DFT results

| compound | space group | method | shortest Br-Nb distance [Å] | shortest Nb-Nb distance [Å] |
|---|---|---|---|---|
| NbBr4 | C2/m | rev-vdW-DF2 | 2.476 | 3.110 |